Calculated properties

Cu2ZnGeTe4 (space group I-42m) (+1.5% uniaxial strain along [100]) was studied in WC, where its softest optical mode frequency at q = 0 (negative if unstable) equals 44.04 1/cm.
Within PBEsol, BiInTe3 (space group P21/m, monoclinic) is found to have a softest optical mode frequency at q = 0 (negative if unstable) of 15.87 1/cm.
Within PBEsol, ordered CdSiP1.5As0.5 (space group C2, monoclinic) is found to have a softest optical mode frequency at q = 0 (negative if unstable) of 57.79 1/cm.
RbYTe2 (space group R-3m, rhombohedral) was studied in PET-OMat-S (machine-learned potential), where its softest optical mode frequency at q = 0 (negative if unstable) equals 60.64 1/cm.
CuAlCOCl4 (space group P-1, triclinic) (uniaxial strain ∥ [100]: +1%, transverse dimensions constant) was studied in PET-OMat-S+D3(BJ) (machine-learned potential), where its softest optical mode frequency at q = 0 (negative if unstable) equals 25.60 1/cm.
Hf3Nb5Ru4 (space group I4/mmm) (+2% uniaxial strain along [001]) was studied in SevenNet-l3i5 (machine-learned potential), where its softest optical mode frequency at q = 0 (negative if unstable) equals -42.82 1/cm.
Within r2SCAN, ZnSiSb2 (space group I-42d) is found to have a softest optical mode frequency at q = 0 (negative if unstable) of 60.26 1/cm, a lattice thermal conductivity at 300 K, averaged over x, y and z of 20.60 W/m·K, an in-plane (⊥ c) lattice thermal conductivity at 300 K of 20.79 W/m·K, a κL along the c axis at 300 K of 20.22 W/m·K and a directionally averaged lattice thermal conductivity at 300 K without isotope scattering of 21.20 W/m·K.
Ba2PI (space group R-3m, rhombohedral) was studied in AM05, where its softest optical mode frequency at q = 0 (negative if unstable) equals 51.73 1/cm.
Within r2SCAN, YNiZnSi2 (space group I-4m2) is found to have a softest optical mode frequency at q = 0 (negative if unstable) of 117.3 1/cm.
V3Mo5 (space group P4/mmm, tetragonal) (under 12 GPa pressure) was studied in r2SCAN, where its softest optical mode frequency at q = 0 (negative if unstable) equals 72.75 1/cm.
Within N12, SrAuAs (space group P63/mmc, hexagonal) is found to have a softest optical mode frequency at q = 0 (negative if unstable) of 41.66 1/cm.
Ge2SnS2Se4 (space group P3m1) was studied in r2SCAN+D3(BJ), where its softest optical mode frequency at q = 0 (negative if unstable) equals 19.69 1/cm.